{"formula": "Li3PSe3S", "sg": "Cm, no. 8", "xc": "hybrid DFT (HSE06)", "mean distance from the P site to its 4 nearest neighbours [Å]": 2.170}